orthorhombic Bi2CaSe4 (space group Pnma), (100) face / r2SCAN / E_vac − E_VBM: 5.24 eV
hexagonal lanthanum(III) hydroxide (space group P63/m), (10-10) face / r2SCAN / E_vac − E_VBM: 5.89 eV
trigonal SnPb3O8 (space group P3221), (10-10) face / r2SCAN / E_vac − E_VBM: 7.46 eV
rhombohedral CdHgSeS (space group R3m), (11-20) face / r2SCAN / E_vac − E_VBM: 5.75 eV
Sr2GaNbO6 (space group I4/m), (100) surface / r2SCAN / E_vac − E_VBM: 6.36 eV
rhombohedral ScKS2 (space group R-3m), (10-14) face / r2SCAN+rVV10 / E_vac − E_VBM: 4.96 eV
tetragonal MoSc2O6 (space group P42/mnm), (110) face / r2SCAN / E_vac − E_VBM: 7.29 eV
orthorhombic SnIn4Te7 (space group Pmn21), (100) face / r2SCAN+rVV10 / E_vac − E_VBM: 5.30 eV
matlockite lead fluorochloride, (001) face / r2SCAN+rVV10 / E_vac − E_VBM: 7.58 eV
rhombohedral Al2Se3 (aluminium selenide) (space group R-3m), (0001) face / r2SCAN+rVV10 / E_vac − E_VBM: 6.54 eV
tetragonal Zn3CdS4 (space group I-42m), (102) face / r2SCAN / E_vac − E_VBM: 6.29 eV
ilmenite-type magnesium metatitanate, (10-14) face / r2SCAN+U / E_vac − E_VBM: 7.16 eV